Computed values

amorphous HfO2 with 6.7 OH per nm², tris(methylcyclopentadienyl)yttrium adsorbed on a full inhibitor layer of butanethiol (bound by BuSH + OH* → C4H9S* + H2O; 3.3 per nm²), less one molecule per cell,, 1.19 nm² cell by ωB97M-V//r2SCAN+rVV10 (remark: not checked against measurements; one patch of a glass that a learned potential made) → molecular adsorption energy (negative if bound) -1.63 eV
bare TiN(100) slab, tris(cyclopentadienyl)lanthanum adsorbed, 1.16 nm² supercell by r2SCAN+rVV10 (remark: not checked against measurements) → molecular adsorption energy (negative if bound) -1.31 eV